orthorhombic hafnium oxide in #29, O vacancy complexed with a La-on-Hf substitution, charge 0, spin 1/2, on the O site with 3 Hf at a mean 2.10 Å, about C1 symmetry, nucleus: O with 3 Hf at 2.03 to 2.24 Å, 4.01 Å from the atom with the most spin by DD-PBE0 on HSE06 geometries (remark: the electron may be partly the host's own) → ¹⁷O A_iso -7.40 MHz, A_dip(¹⁷O) (A∥ = A_iso + 2A_dip) -1.96 MHz, quadrupolar coupling constant χ of oxygen-17 1.77 MHz, atomic spin population (Voronoi partitioning) 0.035 electrons
α-quartz silica in #154, Ga-on-Si substitution complexed with a Ga-on-Si substitution, charge -1, spin 1/2, about C1 symmetry, nucleus: O with 2 Ga at 1.90 to 1.92 Å, with the most spin by HSE06 → ¹⁷O A_iso -48.5 MHz, A_dip(¹⁷O) (A∥ = A_iso + 2A_dip) -137 MHz, quadrupolar coupling constant χ of oxygen-17 -15.0 MHz, quadrupole asymmetry parameter 0.39, atomic spin population (Voronoi partitioning) 0.949 electrons, integrated s spin density inside the atomic PAW sphere 0.013 electrons